crystal  case  functional  remark  spin population summed over all Au atoms [electrons]  spin population summed over all C atoms [electrons]  spin population summed over all Si atoms [electrons]
Si  pair made of an Au substitutional and a C interstitial defect (Au<sub>Si</sub>–C<sub>i</sub>), Q = 0, S = 3/2, point group ~Cs  hybrid DFT (HSE06)  a state with opposed spins is lower; the ground state is unsure  0.30  0.59  2.10